Simulation summary

Ru5Pt3Al8 in Pm-3m; r2SCAN (remark: doubtful); DOS within ~0.4 eV of EF: 0.221 states/eV per atom
La₄Al₃O₁₀ in I4/mmm; PBEsol; DOS within ~0.4 eV of EF: 0.210 states/eV per atom; VRH shear modulus G: 105.8 GPa; Young's modulus E in the Hill approximation: 268.4 GPa; c11: 306.2 GPa; c12: 134.3 GPa; c13: 136.7 GPa
titanium disilicide in P3₂12, Sn at the Ti position (Sn_Ti), sublattice concentration 1/9; r2SCAN; DOS within ~0.4 eV of EF: 0.360 states/eV per atom
Hf₃Zr₃C₄N₂ in P3̄m1, O at the N position (O_N), sublattice concentration 1/6; r2SCAN; DOS within ~0.4 eV of EF: 0.184 states/eV per atom
La₂Zn₄Ga₃Sn in C222, Sr at the La position (Sr_La), sublattice concentration 1/6; r2SCAN; DOS within ~0.4 eV of EF: 0.281 states/eV per atom
AgAl in P2₁/m, neutral Ne interstitial (Neᵢ), periodic cell with 32 atoms; r2SCAN; DOS within ~0.4 eV of EF: 0.221 states/eV per atom
MgVGe in P4/nmm; MS-PBEl; DOS within ~0.4 eV of EF: 0.559 states/eV per atom
Y₂IrPd₃Ga₄ in P4̄m2, Zn at the Ga position (Zn_Ga) (site 2 of 3), sublattice concentration 1/12; HSE06; DOS within ~0.4 eV of EF: 0.436 states/eV per atom
Zr₃IrN in Cmcm, neutral Zr vacancy (V_Zr) (14-fold site), periodic cell with 30 atoms; PBEsol; DOS within ~0.4 eV of EF: 0.705 states/eV per atom
Ru₂CoNiAl₄ in P4/mmm, neutral Ru vacancy (V_Ru) (site 2 of 2), periodic cell with 32 atoms; OFR2 (remark: doubtful: the average over energy may be far from the value at the Fermi level itself, and can even change the other way); DOS within ~0.4 eV of EF: 0.326 states/eV per atom
AgCu₂ in Cm, neutral Ag vacancy (V_Ag) (site 1 of 3), periodic cell with 36 atoms; HISS; DOS within ~0.4 eV of EF: 0.221 states/eV per atom
LaHf₂Pd₉ in P4/mmm, vanadium at the Hf position, sublattice concentration 1/4; HSE06; DOS within ~0.4 eV of EF: 0.148 states/eV per atom; spin polarisation in the vicinity of the Fermi level: 5.63 %; total magnetization of the cell: 2.246 μB; largest atomic spin magnetic moment: 2.108 μB
Ba₃Ti₂MoO₉ in P3̄m1, neutral O vacancy (V_O) (next to 2 Ti), periodic cell with 30 atoms; r2SCAN-L; DOS within ~0.4 eV of EF: 0.378 states/eV per atom
Rh₃NiZn₄ in P4/mmm, Au at the Rh position (Au_Rh) (8-fold site), sublattice concentration 1/12; PBEsol (remark: doubtful); DOS within ~0.4 eV of EF: 0.545 states/eV per atom
CaAg₄Al₆ in P6̄m2, Cu at the Ag position (Cu_Ag) (9-fold site), sublattice concentration 1/12; vdW-DF2; DOS within ~0.4 eV of EF: 0.350 states/eV per atom
Yb₄Os₇Ge₆ in Im3̄m; PBEsol; DOS within ~0.4 eV of EF: 1.916 states/eV per atom